the reaction CH2CC* + O* → CHCC* + OH* on Ru(10-15); rev-vdW-DF2 (remark: a much lower path may exist); C-H distance in the transition state (breaking bond) 1.38 Å; H-O distance in the transition state (forming bond) 1.29 Å; magnitude of the transition state's imaginary frequency (rigid slab) 1528 cm-1; net Bader charge on the adsorbate in the transition state -1.53 e; zero-point correction to the forward barrier -0.18 eV